Computed values

[LDA] SrCuBr4 (strontium copper bromide) [I4/mcm, tetragonal] (remark: doubtful: it includes the strain energy of another functional's geometry): formation energy from the elements = -1.50 eV atom⁻¹
[r2SCAN] Ni5Au2Sn [I4/mmm] (remark: doubtful: it includes the strain energy of another functional's geometry): formation energy from the elements = 0.03 eV atom⁻¹
[GAM] Ti4TaCrC4 [P3m1] (remark: doubtful: it includes the strain energy of another functional's geometry): formation energy from the elements = -0.04 eV atom⁻¹
[MACE-MPA-0 (machine-learned potential)] intermetallic Ti2MoNi [P4/mmm, tetragonal]: formation energy from the elements = -0.28 eV atom⁻¹